DFT results

Within r2SCAN+rVV10//rev-vdW-DF2, CH₂C(O)CHCC* dissociation into CCCHCO* and CH₂* on Ru(101̄1) (remark: not checked against measurements) is found to have a reaction energy at infinite separation of the adsorbed species of 0.08 eV.